Calculated properties

crystal; space group; method; result
KCu₂TcCl₈; P1̄, triclinic; r2SCAN+rVV10; "electron DOS mass mde 6.6 mₑ; effective conduction band density of states (300 K) 4.2e+20 cm⁻³; energy separation to the next conduction band of the same spin 0.73 eV; hole eff. mass 7.8 mₑ; density of states effective mass of holes 7.7 mₑ; Nv at room temperature 5.3e+20 cm⁻³"
TiRhAl; P63/mmc; DFT-r2SCAN; "mean Ti Bader volume 10.6 Å³; mean Rh Bader volume 25.4 Å³; mean Al Bader volume 8.1 Å³"
YAuGa; Pnma, orthorhombic; DFT-r2SCAN; E_form -0.91 eV atom⁻¹
MgRhBi; F4̄3m, cubic; DFT-r2SCAN; "wavelength of the dip in reflectivity 420 nm; minimum reflectance of the dip 25 %"